DFT results

At the r2SCAN+rVV10 level, KNaPaI6 (P-31c) shows a ΔE_hull of 25 meV atom⁻¹, an energy of cohesion of 3.30 eV per atom, a D_calc of 4.36 g/cc and a SOC-corrected formation energy of -1.322 eV per atom.